Calculated properties

single Cu-for-Ta substitution 0.6 Å deep in the N-terminated ε-TaN(10$\bar{1}$1) slab by rev-vdW-DF2 => distance from Cu to the nearest Ta 2.66 Å